Task: estimate the PBEsol, fully quasi-harmonic result for Hf3B2N2 (space group R-3m, rhombohedral).
Answer: mean linear thermal expansion at 300 K in the full quasi-harmonic approximation by PBEsol 6.1 10⁻⁶/K